DFT results

1. an O vacancy with 2 N in place of 2 O beside it near the interface of amorphous Al2O3 on bixbyite In2O3(001), 0.1 Å into the amorphous Al2O3 from interface 1: TASK (remark: one site in one model; shallow levels aren't counted; includes a wider rearrangement of the stack) lowest-energy charge state when the Fermi level lies at the valence band edge of bixbyite In2O3 3 e, lowest-energy charge state when the Fermi level lies at the conduction band edge of bixbyite In2O3 0.00 e